Computed values

At the r²SCAN on HSE06 geometries level, a germanium substitutional neighboring a beryllium substitutional in diamond (carbon) (charge -1, spin 1/2, about C3v symmetry, nucleus: C with 3 C at 1.51 to 1.52 Å and 1 Ge at 1.80 Å, 1.8 Å from the atom with the most spin, mean of 3 alike) (remark: in a test radical the isotropic part was over 25% off the all-electron value) shows an isotropic ¹³C hyperfine coupling constant of 11.6 MHz and an anisotropic ¹³C HFC A_aniso (A∥ = A_iso + 2A_aniso) of 3.07 MHz.